ordered Ge$_{0.75}$Si$_{0.25}$ (#31) by r2SCAN -> ΔH$_{f}$ 0.02 eV atom⁻¹
Sc2Ge2S5 (P-3m1) by rev-vdW-DF2 -> ΔH$_{f}$ -1.26 eV atom⁻¹
Tl$_{3}$VS$_{4}$ (#217) by PBEsol -> ΔH$_{f}$ -0.59 eV atom⁻¹
ordered Sc$_{2}$Mg$_{0.5}$Zn$_{0.5}$O$_{4}$ (#216) by PBEsol -> ΔH$_{f}$ -3.19 eV atom⁻¹
TaCu (#166) by PBEsol -> ΔH$_{f}$ 0.27 eV atom⁻¹
RuNi$_{3}$ (#59) by PBE (remark: doubtful: it includes the strain energy of another functional's geometry) -> ΔH$_{f}$ 0.13 eV atom⁻¹
CaCdSn$_{2}$O$_{6}$ (#146) by SevenNet-0 (machine-learned potential) -> ΔH$_{f}$ -1.90 eV atom⁻¹
AgP$_{2}$ (#14) by PBEsol -> ΔH$_{f}$ -0.04 eV atom⁻¹; vs lab value: formation enthalpy -0.155 eV/atom (298 K, relative to white phosphorus)
Pd$_{6}$Te$_{5}$Se (#155) by PBEsol -> ΔH$_{f}$ -0.36 eV atom⁻¹
NbSSe (#164), two-dimensional (2D) nanosheet, 1 layer by PBE+D3(BJ) -> ΔH$_{f}$ -0.91 eV atom⁻¹
In3Sb3SeTe2S6 (Cm) by PBE (remark: doubtful: it includes the strain energy of another functional's geometry) -> ΔH$_{f}$ -0.31 eV atom⁻¹
ScGaO$_{3}$ (#161) by PBE -> ΔH$_{f}$ -2.68 eV atom⁻¹